At the DFT-r2SCAN level, BaSr2Ga4 [Immm, no. 71] shows an unscreened Drude plasma energy of 2.47 eV, a lowest unscreened intraband plasma energy over electric-field directions of 1.95 eV, a lowest volume plasmon energy Ep of 10.54 eV, a −ε′/ε″ (633 nm) of 0.01, a solar-weighted absorptance of an optically thick sample of 54 % and a luminous transmittance of a 10 nm thick film of 37 %.

At the DFT-r2SCAN level, LaMg6Sn2 [P4/mmm, no. 123] shows a C11 of 81.2 GPa, a C12 of 30.1 GPa, a C13 of 34.0 GPa, a C33 of 70.7 GPa, a C44 of 23.8 GPa and a C66 of 32.3 GPa.

According to r²SCAN+rVV10, Ca2GaBiP [P2_1/m, no. 11] (remark: elastically unstable) has a C44 of 5.2 GPa, a C55 of 12.1 GPa, a C66 of 16.4 GPa, a C15 of 0.3 GPa, a C25 of 3.7 GPa and a C35 of -2.3 GPa.

According to DFT-r2SCAN, bismutocolumbite (BiNbO4) has a zz component of the Bi electric-field-gradient tensor in its principal axis system of -48.3 ×10²¹ V/m², a (Vxx − Vyy)/Vzz at the Bi site of 0.35, a modulus of the bismuth nuclear quadrupole coupling e²Qq/h of 493 MHz, a highest zero-field quadrupole resonance frequency of the Bi nuclei of 81.4 MHz, a zz component of the Nb electric-field-gradient tensor in its principal axis system of 2.85 ×10²¹ V/m² and a (Vxx − Vyy)/Vzz at the Nb site of 1.